Task: estimate the r²SCAN result for B3N2As [P3m1].
Answer: a-axis lattice constant 2.845 Å and unit-cell edge length c 14.20 Å

Task: estimate the GGA-PBEsol result for Nb substituting for Zr in ZrAu2Al [Fm-3m] (1 in 8).
Answer: ΔE_sub 1.9 eV

Q: What does HSE give for Mo substituting for Nb (site 1 of 3) in Nb5Ru [C2/m] (1 in 20)?
A: The density of states within about 0.4 eV of the Fermi energy is 0.639 states/eV per atom.

Task: estimate the rev-vdW-DF2 result for Fe8S4Te3Se [I4mm].
Answer: density of states within about 0.4 eV of the Fermi energy 0.826 states/eV per atom and alloy formation enthalpy from the P4mm parent compounds Fe2SSe and Fe2STe 1.015 meV atom⁻¹